Simulation summary

the reaction Rh(cyclo[C(CH2)CHCHCHCH])* → Rh* + cyclo[C(CH2)CHCHCHCH]* on Rh(111) / harmonic transition-state theory on rev-vdW-DF2 (remark: this method missed its lab check on barriers; an adsorbate's ring lies on the surface, and has nearly left its metal; the saddle has no imaginary mode on a rigid slab) / log10 of the forward rate constant in s⁻¹ (200 °C): 8.7 / log10 of the forward rate constant in s⁻¹ (300 °C): 9.5 / log10 of the forward rate constant in s⁻¹ (400 °C): 10.0